compound  symmetry  case  method  result
Cs2LiGeCl5  Cmc21  -  r²SCAN + spin-orbit coupling  VB spin splitting 3 meV; conduction-electron spin splitting 0.00 meV
Ta5NbRu4  C2/m  -  r2SCAN meta-GGA  unscreened Drude ħω_p 3.61 eV; lowest principal unscreened plasma frequency 2.92 eV; first (lowest) plasmon energy 15.96 eV; α_s (opaque sample) 38 %; visible light transmittance of a 10 nm film 13 %; width of the hyperbolic region 0.00 eV
Tl2PbTa2O7  I4/mmm  -  r2SCAN meta-GGA  E_above_hull 20 meV/atom; cohesion energy 5.83 eV/atom; theoretical density 9.86 g/cm³; ΔH_f (incl. SOC) -2.199 eV/atom
Ag3Cl4F  Cc  -  r²SCAN+rVV10  EFG V_zz (F) -10.3 ×10²¹ V/m²; quadrupole asymmetry parameter for fluorine 0.50
Au4ZnGa  Cmc21  -  r2SCAN meta-GGA  mean imaginary part of the interband dielectric function from 800 to 2500 nm 62
La3Pt2Al9  Immm  -  r2SCAN meta-GGA  ε″ (interband, 3 eV) 14; ε″ (interband, 5 eV) 9.6
Pd8CuZn2  C2/m  -  r2SCAN meta-GGA  mean imaginary part of the interband dielectric function from 800 to 2500 nm 52
Pd2HfGa  P63/mmc  -  r2SCAN meta-GGA  EFG V_zz (Pd) -5.42 ×10²¹ V/m²; quadrupole asymmetry parameter for palladium 0.00; magnitude of the Pd quadrupole coupling constant 86.5 MHz; highest Pd NQR frequency 25.9 MHz; EFG V_zz (Hf) -15.0 ×10²¹ V/m²; quadrupole asymmetry parameter for hafnium 0.00
SrYAgSe3  Pnma  -  r²SCAN+rVV10  d_NN(Ag–Se) 2.59 Å; d_NN(Y–Se) 2.90 Å; d_NN(Sr–Se) 3.08 Å
Mg5PdAl  P4/mmm  -  r2SCAN meta-GGA  unscreened Drude ħω_p 6.13 eV; lowest principal unscreened plasma frequency 5.72 eV; first (lowest) plasmon energy 11.77 eV; Q_LSP (−ε′/ε″) at 633 nm 0.88; α_s (opaque sample) 24 %; visible light transmittance of a 10 nm film 17 %
Rb6Zn4Sn5S17  I-4m2  -  r²SCAN+rVV10  E_form -0.97 eV/atom
Ac4Ir2S  R-3m  193Ir Mössbauer spectrum  r²SCAN+rVV10  Ir Mössbauer shift δ (w.r.t. Ir metal) 3.35 mm/s
NaCoFeF6  P-31c  -  HSE06 hybrid DFT  maximum absolute local magnetic moment on Fe (atomic-sphere integration) 4.13 μ_B; maximum absolute local magnetic moment on Co (atomic-sphere integration) 2.66 μ_B; maximum absolute local magnetic moment on F (atomic-sphere integration) 0.12 μ_B
V2Cr3  I4/mmm  -  r2SCAN meta-GGA  magnetic moment 0.00 μ_B/atom
Rh3Pt4  Immm  -  r2SCAN meta-GGA  unscreened Drude ħω_p 7.41 eV; lowest principal unscreened plasma frequency 7.19 eV; Q_LSP (−ε′/ε″) at 633 nm 1.1; α_s (opaque sample) 19 %; visible light transmittance of a 10 nm film 14 %; width of the hyperbolic region 0.00 eV
TaRhB  Cmcm  -  r2SCAN meta-GGA  magnetic moment 0.04 μ_B/atom